Computed values

formula	symmetry	system	method	remark	result
InPSe3S	P1	holes	HSE06 + spin-orbit coupling	-	thermoelectric power (TEP) at 300 K with doping of 1e+18 per cubic centimetre 463 μV/K; thermoelectric power (TEP) at 300 K with doping of 1e+19 per cubic centimetre 270 μV/K; thermoelectric power (TEP) at 300 K with doping of 1e+20 per cubic centimetre 119 μV/K; thermoelectric power (TEP) at 300 K with doping of 1e+21 per cubic centimetre 82 μV/K
trigonal YMgCuP<sub>2</sub>	P3m1, No. 156	conduction electrons	r2SCAN + spin-orbit coupling	The undoped crystal's own electrons and holes change the coefficient by 10 μV/K or more up to 10¹⁹ per cm³ at 600 K and up to 10²⁰ at 900 K, and the second set's often at heavier doping and lower temperature too. Those values, of which some even have their sign reversed, hang on the gap, and on giving electrons and holes the same relaxation time. r2SCAN usually makes a gap too narrow. HSE06 gives these bands a gap of 0.77 eV	thermoelectric power (TEP) at 300 K with doping of 1e+18 per cubic centimetre -525 μV/K; thermoelectric power (TEP) at 300 K with doping of 1e+19 per cubic centimetre -328 μV/K; thermoelectric power (TEP) at 300 K with doping of 1e+20 per cubic centimetre -147 μV/K; thermoelectric power (TEP) at 300 K with doping of 1e+21 per cubic centimetre -48 μV/K
beta-AgVO<sub>3</sub>	Cm, No. 8	conduction electrons	HSE06 + spin-orbit coupling	-	thermoelectric power (TEP) at 300 K with doping of 1e+18 per cubic centimetre -707 μV/K; thermoelectric power (TEP) at 300 K with doping of 1e+19 per cubic centimetre -509 μV/K; thermoelectric power (TEP) at 300 K with doping of 1e+20 per cubic centimetre -312 μV/K; thermoelectric power (TEP) at 300 K with doping of 1e+21 per cubic centimetre -129 μV/K
DyCu4In	F-43m	conduction electrons	HSE	-	thermoelectric power (TEP) at 300 K with doping of 1e+18 per cubic centimetre 14 μV/K; thermoelectric power (TEP) at 300 K with doping of 1e+19 per cubic centimetre 10 μV/K; thermoelectric power (TEP) at 300 K with doping of 1e+20 per cubic centimetre -28 μV/K
orthorhombic RbH<sub>2</sub>PO<sub>2</sub>	Pnma, No. 62	conduction electrons	HSE06 + spin-orbit coupling	-	thermoelectric power (TEP) at 300 K with doping of 1e+18 per cubic centimetre -586 μV/K; thermoelectric power (TEP) at 300 K with doping of 1e+19 per cubic centimetre -388 μV/K; thermoelectric power (TEP) at 300 K with doping of 1e+20 per cubic centimetre -201 μV/K; thermoelectric power (TEP) at 300 K with doping of 1e+21 per cubic centimetre -61 μV/K
Sn3As2S6	P-3	holes	HSE06 + spin-orbit coupling	-	thermoelectric power (TEP) at 300 K with doping of 1e+18 per cubic centimetre 314 μV/K; thermoelectric power (TEP) at 300 K with doping of 1e+19 per cubic centimetre 136 μV/K; thermoelectric power (TEP) at 300 K with doping of 1e+20 per cubic centimetre 38 μV/K
wurtzite CuH	-	mobile holes (h⁺)	r2SCAN + spin-orbit coupling	The undoped crystal's own electrons and holes change the coefficient by 10 μV/K or more up to 10¹⁸ per cm³ at 600 K and up to 10¹⁹ at 900 K, and the second set's often at heavier doping and lower temperature too. Those values hang on the gap, and on giving electrons and holes the same relaxation time. r2SCAN usually makes a gap too narrow. HSE06 gives these bands a gap of 1.46 eV	thermoelectric power (TEP) at 300 K with doping of 1e+18 per cubic centimetre 538 μV/K; thermoelectric power (TEP) at 300 K with doping of 1e+19 per cubic centimetre 343 μV/K; thermoelectric power (TEP) at 300 K with doping of 1e+20 per cubic centimetre 172 μV/K; thermoelectric power (TEP) at 300 K with doping of 1e+21 per cubic centimetre 62 μV/K
SrBiS2F	P4/nmm	electrons	HSE06 + spin-orbit coupling	-	thermoelectric power (TEP) at 300 K with doping of 1e+18 per cubic centimetre -482 μV/K; thermoelectric power (TEP) at 300 K with doping of 1e+19 per cubic centimetre -284 μV/K; thermoelectric power (TEP) at 300 K with doping of 1e+20 per cubic centimetre -97 μV/K; thermoelectric power (TEP) at 300 K with doping of 1e+21 per cubic centimetre -16 μV/K
rhombohedral AuInO<sub>2</sub>	R-3m, No. 166	mobile holes (h⁺)	r2SCAN + spin-orbit coupling	The undoped crystal's own electrons and holes change the coefficient by 10 μV/K or more up to 10¹⁸ per cm³ at 300 K, up to 10²⁰ at 600 K and up to 10²⁰ at 900 K, and the second set's often at heavier doping and lower temperature too. Those values hang on the gap, and on giving electrons and holes the same relaxation time. r2SCAN usually makes a gap too narrow. HSE06 gives these bands a gap of 0.95 eV	thermoelectric power (TEP) at 300 K with doping of 1e+18 per cubic centimetre 331 μV/K; thermoelectric power (TEP) at 300 K with doping of 1e+19 per cubic centimetre 441 μV/K; thermoelectric power (TEP) at 300 K with doping of 1e+20 per cubic centimetre 258 μV/K; thermoelectric power (TEP) at 300 K with doping of 1e+21 per cubic centimetre 113 μV/K
tetragonal Hf<sub>2</sub>TiO<sub>6</sub>	P4<sub>2</sub>/mnm, No. 136	conduction electrons	HSE06 + spin-orbit coupling	-	thermoelectric power (TEP) at 300 K with doping of 1e+18 per cubic centimetre -772 μV/K; thermoelectric power (TEP) at 300 K with doping of 1e+19 per cubic centimetre -574 μV/K; thermoelectric power (TEP) at 300 K with doping of 1e+20 per cubic centimetre -377 μV/K; thermoelectric power (TEP) at 300 K with doping of 1e+21 per cubic centimetre -190 μV/K
Ba2BiInSe5	Cmc21	electrons	r2SCAN + spin-orbit coupling	-	thermoelectric power (TEP) at 300 K with doping of 1e+18 per cubic centimetre -430 μV/K; thermoelectric power (TEP) at 300 K with doping of 1e+19 per cubic centimetre -252 μV/K; thermoelectric power (TEP) at 300 K with doping of 1e+20 per cubic centimetre -122 μV/K; thermoelectric power (TEP) at 300 K with doping of 1e+21 per cubic centimetre -22 μV/K
Ba2ZnB6O12	P-1	conduction electrons	HSE06 + spin-orbit coupling	-	thermoelectric power (TEP) at 300 K with doping of 1e+18 per cubic centimetre -432 μV/K; thermoelectric power (TEP) at 300 K with doping of 1e+19 per cubic centimetre -240 μV/K; thermoelectric power (TEP) at 300 K with doping of 1e+20 per cubic centimetre -84 μV/K; thermoelectric power (TEP) at 300 K with doping of 1e+21 per cubic centimetre -14 μV/K
orthorhombic LaGaO<sub>3</sub>	Pnma, No. 62	conduction electrons	HSE06 + spin-orbit coupling	-	thermoelectric power (TEP) at 300 K with doping of 1e+18 per cubic centimetre -396 μV/K; thermoelectric power (TEP) at 300 K with doping of 1e+19 per cubic centimetre -201 μV/K; thermoelectric power (TEP) at 300 K with doping of 1e+20 per cubic centimetre -72 μV/K
Sm4N2S3	C2/m	electrons	HSE	-	thermoelectric power (TEP) at 300 K with doping of 1e+18 per cubic centimetre -574 μV/K; thermoelectric power (TEP) at 300 K with doping of 1e+19 per cubic centimetre -376 μV/K; thermoelectric power (TEP) at 300 K with doping of 1e+20 per cubic centimetre -184 μV/K; thermoelectric power (TEP) at 300 K with doping of 1e+21 per cubic centimetre -28 μV/K
Sr3SiO5	I4/mcm	holes	HSE06 + spin-orbit coupling	-	thermoelectric power (TEP) at 300 K with doping of 1e+18 per cubic centimetre 765 μV/K; thermoelectric power (TEP) at 300 K with doping of 1e+19 per cubic centimetre 567 μV/K; thermoelectric power (TEP) at 300 K with doping of 1e+20 per cubic centimetre 370 μV/K; thermoelectric power (TEP) at 300 K with doping of 1e+21 per cubic centimetre 181 μV/K
MgCd2ZnO4	Imma	holes	HSE06 + spin-orbit coupling	-	thermoelectric power (TEP) at 300 K with doping of 1e+18 per cubic centimetre 688 μV/K; thermoelectric power (TEP) at 300 K with doping of 1e+19 per cubic centimetre 490 μV/K; thermoelectric power (TEP) at 300 K with doping of 1e+20 per cubic centimetre 299 μV/K; thermoelectric power (TEP) at 300 K with doping of 1e+21 per cubic centimetre 133 μV/K
orthorhombic BaGe	Cmcm, No. 63	mobile holes (h⁺)	HSE06 + spin-orbit coupling	-	thermoelectric power (TEP) at 300 K with doping of 1e+18 per cubic centimetre -7 μV/K; thermoelectric power (TEP) at 300 K with doping of 1e+19 per cubic centimetre -7 μV/K; thermoelectric power (TEP) at 300 K with doping of 1e+20 per cubic centimetre -5 μV/K; thermoelectric power (TEP) at 300 K with doping of 1e+21 per cubic centimetre 8 μV/K
orthorhombic PbSe	Cmcm, No. 63	mobile holes (h⁺)	HSE06 + spin-orbit coupling	-	thermoelectric power (TEP) at 300 K with doping of 1e+18 per cubic centimetre 457 μV/K; thermoelectric power (TEP) at 300 K with doping of 1e+19 per cubic centimetre 270 μV/K; thermoelectric power (TEP) at 300 K with doping of 1e+20 per cubic centimetre 119 μV/K; thermoelectric power (TEP) at 300 K with doping of 1e+21 per cubic centimetre 41 μV/K
rhombohedral In<sub>4</sub>SnS<sub>8</sub>	R3m, No. 160	conduction electrons	HSE06 + spin-orbit coupling	-	thermoelectric power (TEP) at 300 K with doping of 1e+18 per cubic centimetre -259 μV/K; thermoelectric power (TEP) at 300 K with doping of 1e+19 per cubic centimetre -98 μV/K; thermoelectric power (TEP) at 300 K with doping of 1e+20 per cubic centimetre -27 μV/K
CaZnTi2O6	C2/c	holes	r2SCAN + spin-orbit coupling	-	thermoelectric power (TEP) at 300 K with doping of 1e+18 per cubic centimetre 667 μV/K; thermoelectric power (TEP) at 300 K with doping of 1e+19 per cubic centimetre 469 μV/K; thermoelectric power (TEP) at 300 K with doping of 1e+20 per cubic centimetre 274 μV/K; thermoelectric power (TEP) at 300 K with doping of 1e+21 per cubic centimetre 106 μV/K
cubic Li<sub>2</sub>PtH<sub>6</sub>	Fm-3m, No. 225	conduction electrons	HSE06 + spin-orbit coupling	-	thermoelectric power (TEP) at 300 K with doping of 1e+18 per cubic centimetre -472 μV/K; thermoelectric power (TEP) at 300 K with doping of 1e+19 per cubic centimetre -277 μV/K; thermoelectric power (TEP) at 300 K with doping of 1e+20 per cubic centimetre -107 μV/K; thermoelectric power (TEP) at 300 K with doping of 1e+21 per cubic centimetre -26 μV/K
orthorhombic LaRhO<sub>3</sub>	-	mobile holes (h⁺)	HSE06 + spin-orbit coupling	-	thermoelectric power (TEP) at 300 K with doping of 1e+18 per cubic centimetre 600 μV/K; thermoelectric power (TEP) at 300 K with doping of 1e+19 per cubic centimetre 402 μV/K; thermoelectric power (TEP) at 300 K with doping of 1e+20 per cubic centimetre 214 μV/K; thermoelectric power (TEP) at 300 K with doping of 1e+21 per cubic centimetre 81 μV/K
cubic In<sub>4</sub>GeS<sub>4</sub>	Pa-3, No. 205	conduction electrons	r2SCAN + spin-orbit coupling	-	thermoelectric power (TEP) at 300 K with doping of 1e+18 per cubic centimetre -266 μV/K; thermoelectric power (TEP) at 300 K with doping of 1e+19 per cubic centimetre -103 μV/K; thermoelectric power (TEP) at 300 K with doping of 1e+20 per cubic centimetre -26 μV/K
monoclinic LaY<sub>3</sub>S<sub>6</sub>	P2<sub>1</sub>/m, No. 11	conduction electrons	HSE06 + spin-orbit coupling	-	thermoelectric power (TEP) at 300 K with doping of 1e+18 per cubic centimetre -453 μV/K; thermoelectric power (TEP) at 300 K with doping of 1e+19 per cubic centimetre -259 μV/K; thermoelectric power (TEP) at 300 K with doping of 1e+20 per cubic centimetre -96 μV/K; thermoelectric power (TEP) at 300 K with doping of 1e+21 per cubic centimetre -19 μV/K
monoclinic LaAsP<sub>4</sub>	P2<sub>1</sub>/m, No. 11	mobile holes (h⁺)	r2SCAN + spin-orbit coupling	The undoped crystal's own electrons and holes change the coefficient by 10 μV/K or more up to 10¹⁸ per cm³ at 300 K, up to 10¹⁹ at 600 K and up to 10²⁰ at 900 K, and the second set's often at heavier doping and lower temperature too. Those values, of which some even have their sign reversed, hang on the gap, and on giving electrons and holes the same relaxation time. r2SCAN usually makes a gap too narrow. HSE06 gives these bands a gap of 0.63 eV	thermoelectric power (TEP) at 300 K with doping of 1e+18 per cubic centimetre 532 μV/K; thermoelectric power (TEP) at 300 K with doping of 1e+19 per cubic centimetre 379 μV/K; thermoelectric power (TEP) at 300 K with doping of 1e+20 per cubic centimetre 206 μV/K; thermoelectric power (TEP) at 300 K with doping of 1e+21 per cubic centimetre 65 μV/K
orthorhombic YRhGe<sub>2</sub>	Immm, No. 71	conduction electrons	r2SCAN + spin-orbit coupling	The undoped crystal's own electrons and holes change the coefficient by 10 μV/K or more up to 10²¹ per cm³ at 300 K, up to 10²¹ at 600 K and up to 10²¹ at 900 K, and the second set's often at heavier doping and lower temperature too. Those values hang on the overlap, and on giving electrons and holes the same relaxation time	thermoelectric power (TEP) at 300 K with doping of 1e+18 per cubic centimetre -3 μV/K; thermoelectric power (TEP) at 300 K with doping of 1e+19 per cubic centimetre -3 μV/K; thermoelectric power (TEP) at 300 K with doping of 1e+20 per cubic centimetre -3 μV/K; thermoelectric power (TEP) at 300 K with doping of 1e+21 per cubic centimetre -4 μV/K
triclinic Ca<sub>2</sub>MgAl<sub>2</sub>Si<sub>3</sub>O<sub>12</sub>	P1, No. 1	conduction electrons	HSE06 + spin-orbit coupling	-	thermoelectric power (TEP) at 300 K with doping of 1e+18 per cubic centimetre -388 μV/K; thermoelectric power (TEP) at 300 K with doping of 1e+19 per cubic centimetre -198 μV/K; thermoelectric power (TEP) at 300 K with doping of 1e+20 per cubic centimetre -61 μV/K
tetragonal InPS<sub>4</sub>	I-4, No. 82	conduction electrons	HSE06 + spin-orbit coupling	-	thermoelectric power (TEP) at 300 K with doping of 1e+18 per cubic centimetre -397 μV/K; thermoelectric power (TEP) at 300 K with doping of 1e+19 per cubic centimetre -215 μV/K; thermoelectric power (TEP) at 300 K with doping of 1e+20 per cubic centimetre -120 μV/K; thermoelectric power (TEP) at 300 K with doping of 1e+21 per cubic centimetre -59 μV/K
orthorhombic ZnSbF<sub>7</sub>	Imma, No. 74	conduction electrons	r2SCAN + spin-orbit coupling	-	thermoelectric power (TEP) at 300 K with doping of 1e+18 per cubic centimetre -453 μV/K; thermoelectric power (TEP) at 300 K with doping of 1e+19 per cubic centimetre -260 μV/K; thermoelectric power (TEP) at 300 K with doping of 1e+20 per cubic centimetre -97 μV/K; thermoelectric power (TEP) at 300 K with doping of 1e+21 per cubic centimetre -24 μV/K
rhombohedral Ba<sub>3</sub>LaScS<sub>6</sub>	R-3c, No. 167	mobile holes (h⁺)	r2SCAN + spin-orbit coupling	-	thermoelectric power (TEP) at 300 K with doping of 1e+18 per cubic centimetre 647 μV/K; thermoelectric power (TEP) at 300 K with doping of 1e+19 per cubic centimetre 450 μV/K; thermoelectric power (TEP) at 300 K with doping of 1e+20 per cubic centimetre 263 μV/K; thermoelectric power (TEP) at 300 K with doping of 1e+21 per cubic centimetre 112 μV/K
orthorhombic MgZnPtO<sub>4</sub>	Imma, No. 74	conduction electrons	HSE06 + spin-orbit coupling	-	thermoelectric power (TEP) at 300 K with doping of 1e+18 per cubic centimetre -404 μV/K; thermoelectric power (TEP) at 300 K with doping of 1e+19 per cubic centimetre -213 μV/K; thermoelectric power (TEP) at 300 K with doping of 1e+20 per cubic centimetre -78 μV/K; thermoelectric power (TEP) at 300 K with doping of 1e+21 per cubic centimetre -56 μV/K
trigonal Ba<sub>4</sub>Nb<sub>2</sub>O<sub>9</sub>	P-3m1, No. 164	mobile holes (h⁺)	HSE06 + spin-orbit coupling	-	thermoelectric power (TEP) at 300 K with doping of 1e+18 per cubic centimetre 700 μV/K; thermoelectric power (TEP) at 300 K with doping of 1e+19 per cubic centimetre 502 μV/K; thermoelectric power (TEP) at 300 K with doping of 1e+20 per cubic centimetre 311 μV/K; thermoelectric power (TEP) at 300 K with doping of 1e+21 per cubic centimetre 157 μV/K